compound  system  functional  remark  calculated change in E<sub>g</sub> with doping (host-like valence edge to host-like conduction edge) [eV]
F-doped In<sub>2</sub>O<sub>3</sub> (Ia-3, 4.8×10²⁰ cm⁻³, 1.04% of O sites substituted)  non-SOC calculation, ordered array of neutral impurities, host at its undoped r2SCAN lattice constants  TASK on r2SCAN geometries  the same calculation in HSE06 missed its lab check  -0.042